First-principles data

| Compound | Symmetry | System | Method | Result |
|---|---|---|---|---|
| In6N3PAs2 | P3m1, #156 | P3m1 ordering, 17% unlike pairs | PET-MAD-S 1.6 (machine-learned potential) | mean atomic volume 21.0 Å³/atom |
| Fe5Ga2Ge | I4/mmm | on the lattice of Fe5Si2Ge | PBEsol | N(E) within ~0.2 eV of E_F 0.855 states/eV per atom; spin polarization P close to the Fermi level -34.94 %; max. atomic spin moment m_s 2.189 Bohr magnetons |
| Ti8C2N3 | C2/m, #12 | +1.5% biaxial strain parallel to (001) | TM | N(E) within ~0.4 eV of E_F 0.530 states/eV per atom |
| FeCoLa2Si4 | Amm2, #38 | - | PET-OMat-S (machine-learned potential) | mean atomic volume 17.9 Å³/atom |
| Nb2WGe2Si4 | C2/m, #12 | +3% [001] uniaxial strain | r2SCAN | theoretical E_g 0.00 eV |
| Bi3Se3O2 | I4/mmm, #139 | - | rev-vdW-DF2 | mean atomic volume 23.0 Å³/atom |
| Ga3SbAs4 | P3m1 | - | r2SCAN | formation enthalpy -0.19 eV atom⁻¹ |
| La4AsS7 | P-4m2 | - | r2SCAN | N(E) within ~0.4 eV of E_F 0.172 states/eV per atom; isotropic shear modulus μ (Hill approximation) 41.94 GPa; isotropic Young's modulus in the Voigt–Reuss–Hill (VRH) scheme 107.6 GPa; C11 147.8 GPa; C12 62.18 GPa; C13 45.28 GPa |